Computed values

Calculations on AlIn3O6 (R3) with SevenNet-0 (machine-learned potential) yield a lowest zone-centre optic mode frequency (negative when imaginary) of 123.4 1/cm.

With TM, we obtain for intermetallic Mg2LaZn2 (No. 139) a cell volume per atom of 22 A^3/atom.

Calculations on CdSiN2 (No. 122) ((001) in-plane biaxial strain of -2.4%) with PBEsol yield an elastic strain energy of 9.685 meV/atom and an average in-plane stress (tensile positive) of -5.582 GPa.

Calculations on SnGe5C2 (Cmm2) (at 8 GPa) with LDA (remark: without LO-TO splitting) yield a highest optical phonon frequency at Γ of 673 1/cm.

Calculations on Sr2SbAs5 (No. 8) with r2SCAN yield a cell volume per atom of 27 A^3/atom.

Calculations on lithium silver bismuth sulfide (Li2AgBiS4) (No. 121) with PBEsol yield a stiffness matrix element C13 of 31.53 GPa, a stiffness matrix element C33 of 39.26 GPa, a stiffness matrix element C44 of 15.06 GPa, a VRH Poisson's ratio of 0.366, a v_L (polycrystal) of 3.519 km s⁻¹ and a v_t (polycrystal) of 1.620 km s⁻¹.

With r2SCAN, we obtain for intermetallic Ti4MoIr3 (No. 139) a cell volume per atom of 15 A^3/atom.

Calculations on K2I3Br (No. 12) with HSE06 yield a calculated E_g of 2.8 eV.

With PBEsol, we obtain for intermetallic La2PdCu (No. 38) a v_t (polycrystal) of 1.343 km s⁻¹ and a Debye characteristic temperature from elastic data of 156.1 K.

Calculations on GaIn5P2Sb4 (No. 8) with PBEsol yield a cell volume per atom of 30 A^3/atom.

Calculations on gallium aluminum antimonide (Ga3Al2Sb5) (No. 119) with PBEsol yield a calculated E_g of 0.4 eV. Experiment gives Al0.4Ga0.6Sb (alloy, F-43m) a band gap of 1.16 eV (300 K, cast ingot, p-type 8.6e17 to 2.8e18 cm-3, optical).

With TM, we obtain for intermetallic CrRh2Sn (No. 139) (+2% [110] uniaxial strain) a DOS near E_F (about ±0.4 eV) of 0.568 states/eV per atom and a largest atomic spin magnetic moment of 2.906 Bohr magnetons.